{"compound": "Al5Ni4Co", "space_group": "P4/mmm", "system": "[100] axis strained uniaxially by -0.5%", "method": "GGA-PBEsol", "D(E) averaged from about 0.2 eV below to about 0.2 eV above EF [states/eV per atom]": 0.468, "elastic strain energy [meV atom⁻¹]": 0.104, "σ_uniaxial (tensile > 0) [GPa]": -0.787}
{"compound": "CrLaO2S", "space_group": "P4/mmm", "system": "constrained to the LaTiO2S lattice", "method": "GGA-PBE", "D(E) averaged from about 0.2 eV below to about 0.2 eV above EF [states/eV per atom]": 0.467, "electron spin polarization in an energy window around EF [%]": 90.48}
{"compound": "VCuBr2F", "space_group": "P2/m", "method": "LDA", "D(E) averaged from about 0.2 eV below to about 0.2 eV above EF [states/eV per atom]": 0.617, "electron spin polarization in an energy window around EF [%]": 99.57, "largest on-site spin moment [μ_B]": 2.542}
{"compound": "La2NP", "space_group": "R-3m", "system": "-3% equibiaxial strain in (0001)", "method": "GGA-PBE", "remark": "doubtful", "D(E) averaged from about 0.2 eV below to about 0.2 eV above EF [states/eV per atom]": 0.181}
{"compound": "SnCuInAg", "space_group": "Pmn2_1", "method": "PBE+D3(BJ)", "D(E) averaged from about 0.2 eV below to about 0.2 eV above EF [states/eV per atom]": 0.357}
{"compound": "GaCuSrP2", "space_group": "I-4m2", "system": "constrained to the BaCuGaP2 lattice", "method": "GGA-PBEsol", "remark": "doubtful", "D(E) averaged from about 0.2 eV below to about 0.2 eV above EF [states/eV per atom]": 0.068}
{"compound": "CrMo2NbN4", "space_group": "P2/m", "system": "+3% equibiaxial strain in (100)", "method": "GGA-PBE", "D(E) averaged from about 0.2 eV below to about 0.2 eV above EF [states/eV per atom]": 0.444, "electron spin polarization in an energy window around EF [%]": -2.90, "largest on-site spin moment [μ_B]": 1.523, "elastic strain energy [meV atom⁻¹]": 29.27, "average in-plane normal stress (+ tensile, − compressive) [GPa]": 16.98}
{"compound": "Ga3Pt2", "space_group": "P-3m1", "method": "GGA-PBE", "D(E) averaged from about 0.2 eV below to about 0.2 eV above EF [states/eV per atom]": 0.228}
{"compound": "CoFeMn2", "space_group": "Pmm2", "method": "GGA-PBE", "remark": "doubtful", "D(E) averaged from about 0.2 eV below to about 0.2 eV above EF [states/eV per atom]": 1.176, "average Fermi velocity [10⁵ m/s]": 2.697}
{"compound": "RuO2", "space_group": "P42/mnm", "method": "LDA (VWN)", "D(E) averaged from about 0.2 eV below to about 0.2 eV above EF [states/eV per atom]": 0.600}
{"compound": "Co2Si", "space_group": "P63/mmc", "method": "rSCAN", "D(E) averaged from about 0.2 eV below to about 0.2 eV above EF [states/eV per atom]": 0.753}
{"compound": "WK2Cl6", "space_group": "Fm-3m", "method": "r²SCAN", "D(E) averaged from about 0.2 eV below to about 0.2 eV above EF [states/eV per atom]": 1.159, "G_Hill [GPa]": 8.34, "polycrystalline Young's modulus (Hill) [GPa]": 21.61, "C11 [GPa]": 24.70, "C12 [GPa]": 14.07, "C44 [GPa]": 11.28}